First-principles data

1. a-SiO₂ (4.1 OH/nm²), reaction O-H* + AlMe2(OiPr) → O-AlMe2* + iPrOH (AlMe2(OiPr) = isopropoxodimethylaluminium) at a full inhibitor layer of (dimethylamino)trimethylsilane (bound by SiMe3(NMe2) + H* → SiC3H9* + C2H7N; 2.8 per nm²), less one molecule per cell,, in-plane cell area 1.45 nm²: HSE06-D3(BJ)//r2SCAN+rVV10 (remark: not checked against measurements; from a constrained structure, not a true saddle; one patch of a glass that a learned potential made; the slab has a lower form; the true top may be higher) transition-state level, with the zero of energy at the separated reactants -0.73 eV, energy barrier with respect to the adsorbed state 0.38 eV